the Σ5 (310)[001] symmetric tilt coincidence-site-lattice boundary in CsCl-type RhAl with Zr occupying the Al site (Al substitutional site, 1.9 Å off the boundary plane, 1 solute/0.84 nm²) was studied in r2SCAN meta-GGA (remark: not checked against measurements), where its impurity segregation energy with respect to a substitutional lattice site in bulk RhAl (negative if bound) equals -0.92 eV.